DFT results

## bare TiN(100) against amorphous SiO2 terminated by 4.1 OH per nm², initial uptake of tricarbonyl(trimethylenemethane)ruthenium after the inhibitor ethanol (100 Pa; a layer with a one-molecule gap in each cell wherever it stays), precursor pressure of 10 Pa
transition-state theory on rev-vdW-DF2//r2SCAN+rVV10 (no better than guessing on published processes) results
remark: this method missed its lab check on sticking probabilities; first steps on ideal surfaces, not a film's selectivity; one patch of a glass that a learned potential made; the limits are for a further step that takes 1 s or no time; the reference surface relaxed to a lower form; the slab has a lower form; this approach missed its lab check on selectivity; uptake on TiN(100) may be too low
lower bound on log₁₀(r_TiN(100)/r_SiO2) at 150 °C: -24.4
lower bound on log₁₀(r_TiN(100)/r_SiO2) at 250 °C: -22.2
lower bound on log₁₀(r_TiN(100)/r_SiO2) at 350 °C: -20.6
log10 of the TiN(100)/SiO2 uptake rate ratio, upper limit, at 150 °C: -15.5
log10 of the TiN(100)/SiO2 uptake rate ratio, upper limit, at 250 °C: -10.5
log10 of the TiN(100)/SiO2 uptake rate ratio, upper limit, at 350 °C: -6.9